Crystal; System; Functional; Remark; Result
reaction of Sn(CH3)4 with CH3CH2OH to form Sn(CH3CH2O)(CH3)3 and CH4 in the gas phase; -; ωB97X-D3(BJ); -; "reaction entropy at 298 K and 1 bar -12.8 J/(mol K); zero-point contribution to the reaction enthalpy -2.5 kJ/mol"
reaction of Ir(CH3O)F5 with CH3OH to form Ir(CH3O)2F4 and HF in the gas phase; -; ωB97X-D3(BJ); -; "reaction entropy at 298 K and 1 bar -28.2 J/(mol K); zero-point contribution to the reaction enthalpy -7.8 kJ/mol"
ligand redistribution SiBr(CH3)3(g) + Al(CH3)3(g) → Si(CH3)4(g) + Al(CH3)2Br(g); -; ωB97X-D3(BJ); -; "reaction entropy at 298 K and 1 bar -11.9 J/(mol K); zero-point contribution to the reaction enthalpy 4.1 kJ/mol"
gas-phase reaction In(NMe2)3 + H2S → In(NMe2)2(SH) + HNMe2; -; PBE0-D3(BJ); not checked against measurements; reaction entropy at 298 K and 1 bar 41 J/(mol K)
the gas-phase abstraction SiHCl3 + Br → SiCl3 + HBr; -; ωB97X-D3(BJ); -; "reaction entropy at 298 K and 1 bar 29.2 J/(mol K); zero-point contribution to the reaction enthalpy -8.2 kJ/mol"
gas-phase addition of HBr to WOCl4 to form W(OH)BrCl4; -; ωB97X-D3(BJ); -; "reaction entropy at 298 K and 1 bar -134.1 J/(mol K); zero-point contribution to the reaction enthalpy 12.1 kJ/mol"
abstraction VOCl3(g) + SiCl3(g) → VOCl2(g) + SiCl4(g); -; ωB97X-D3(BJ); -; "reaction entropy at 298 K and 1 bar -3.4 J/(mol K); zero-point contribution to the reaction enthalpy -0.6 kJ/mol"
the gas-phase reaction Ti(NMe2)(OMe)3 → Ti(OMe)3 + NMe2; -; PBE0-D3(BJ); not checked against measurements; reaction entropy at 298 K and 1 bar 196 J/(mol K)
gas-phase protolysis Ru(C2H5)Cp(CO)2 + CH3CH2OH → Ru(CH3CH2O)(C2H5)(CO)2 + CpH; -; ωB97X-D3(BJ); -; "reaction entropy at 298 K and 1 bar 17.7 J/(mol K); zero-point contribution to the reaction enthalpy -4.6 kJ/mol"
gas-phase Ru(cod)(CO)2 + CH4 oxidative addition yielding RuH(CH3)(cod)(CO)2; cod: 1,5-cyclooctadiene; ωB97X-D3(BJ); -; "reaction entropy at 298 K and 1 bar -150.9 J/(mol K); zero-point contribution to the reaction enthalpy 6.1 kJ/mol"
the gas-phase protolysis SiCl(CH3)3 + CH3SH → SiCl(CH3)2(SCH3) + CH4; -; ωB97X-D3(BJ); -; "reaction entropy at 298 K and 1 bar -14.0 J/(mol K); zero-point contribution to the reaction enthalpy 4.0 kJ/mol"
silylation channel of the gas-phase ZrCl4 + Si2Cl6 reaction leading to Zr(SiCl3)Cl3 + SiCl4; -; ωB97X-D3(BJ); an atom bridges the metal and another atom in the product; "reaction entropy at 298 K and 1 bar 11.3 J/(mol K); zero-point contribution to the reaction enthalpy -0.5 kJ/mol"